| compound | case | theory | remark | result |
|---|---|---|---|---|
| hydroxylated monoclinic HfO2(-111) surface (2.3 terminal OH/nm², 2.3 bridging OH/nm²) | surface Hf atom (bonded to 7 O, and to N of the adsorbate; 1.8 Å below the adsorbate-free surface's top heavy atom) beside intact adsorbed NH, at a coverage of 0.76/nm² | r2SCAN ΔSCF on r2SCAN+rVV10 geometries | its lab check passed, but had no case like this; less sure for a transition metal in a compound | Hf 4f7/2 binding energy shift relative to the substrate peak 0.11 eV; initial-state term of ΔEB(Hf 4f7/2) relative to the substrate line 0.01 eV; core-hole screening contribution to the Hf 4f7/2 BE shift relative to the substrate signal 0.10 eV |
| β-Si3N4(0001) with 6.0 F and 6.0 NH per nm² | Hf atom (bonded to 4 Cl, and to F of the surface) of intact adsorbed HfCl4, coverage 0.67 per nm² | r2SCAN ΔSCF on r2SCAN+rVV10 geometries | not checked against measurements; less sure for a transition metal in a compound | XPS chemical shift of Hf 4f7/2 vs. Hf bonded to 4 Cl in HfCl4(g) -1.11 eV; Hf 4f7/2 XPS shift due to initial-state effects, relative to Hf with 4 bonded Cl neighbors in HfCl4 vapor -0.25 eV; screening contribution to the Hf 4f7/2 binding energy shift with respect to Hf bound to 4 Cl atoms in gaseous HfCl4 -0.86 eV |
| clean (1-102)-oriented α-Al2O3 surface | Hf atom (bonded to 4 Cl, and to 2 O of the surface) of intact adsorbed HfCl4, at a coverage of 0.82/nm² | PBEsol ΔSCF on r2SCAN+rVV10 geometries | not checked against measurements; less sure for a transition metal in a compound | XPS chemical shift of Hf 4f7/2 vs. Hf bonded to 4 Cl in HfCl4(g) -1.91 eV |